crystal; system; theory; remark; mean ICOHP in the starting surface of the oxygen–hafnium back bonds that remain intact, surface O subsequently bonded to 1 added H [eV]; final-state average ICOHP of the unbroken back bonds to Hf of surface O atoms having 1 added H neighbours [eV]
HBr-dosed m-HfO2(-111), initially clean, at an uptake of 5.3 HBr nm⁻²; periodic surface cell, 1.31 nm² in area; r²SCAN+rVV10; "a rebuilt layer, which a real surface needn't reach; from a provisional projection"; -5.44; -3.71